At the DFT (LDA) level, Nb2GeSe2 (R-3m, rhombohedral) (-2.4% uniaxial deformation along [1-100]) shows a theoretical band-gap energy of 0.00 eV.
According to DFT-r2SCAN, Sr3TeS6 (C2/m) has a theoretical band-gap energy of 0.24 eV.